Computed values

wet-etch step in which aqueous F⁻ breaks the Ge-O bond of the GeO cluster model Ge(OH)-OGeOH, 3 further explicit waters, etchant at 1 mol/L, associative path
functional: ωB97M-V/C-PCM//B3LYP-D4
remark: this method missed its lab check
Gibbs energy of the fourth transition state relative to the separated reactants (Ge-F forms and Ge-O breaks, 25 °C): 36.1 kJ/mol
Gibbs energy of the product complex relative to the separated reactants (25 °C): -26.7 kJ/mol

hydrolytic cleavage of the silicon–oxygen bond of the SiO2 model compound SiF3-OSi(OH)3 by H2O in an aqueous medium, 1 further explicit water, in pure water, associative path
functional: ωB97M-V/C-PCM//B3LYP-D4
remark: this method missed its lab check
Gibbs energy of the fourth transition state relative to the separated reactants (Si-O breaks, 25 °C): 40.0 kJ/mol
Gibbs energy of the product complex relative to the separated reactants (25 °C): 29.3 kJ/mol

the aqueous cleavage of the Si-Si bond of SiF3-SiF3 (a cluster model of silicon) by F⁻, 3 further explicit waters, etchant at 1 mol/L, associative path
functional: PBE0-D3(BJ)/SMD//B3LYP-D4
remark: this method missed its lab check; in ωB97M-V/SMD it lies below a neighboring minimum, so is no barrier from that side
Gibbs energy of the fourth transition state relative to the separated reactants (H transfer, 25 °C): -44.9 kJ/mol
Gibbs energy of the fifth transition state relative to the separated reactants (Si-O forms and 2 H transfers, 25 °C): -42.4 kJ/mol

the aqueous cleavage of the Si-N bond of Si(NHSiH3)2F-NHSiH3 (a cluster model of silicon nitride) by water (helped by acetic acid), 3 further explicit waters, etchant at 1 mol/L, associative path
functional: PBE0-D3(BJ)/SMD//B3LYP-D4
remark: this method missed its lab check
Gibbs energy of the fourth transition state relative to the separated reactants (Si-N breaks, 25 °C): 19.9 kJ/mol
Gibbs energy of the product complex relative to the separated reactants (25 °C): -11.3 kJ/mol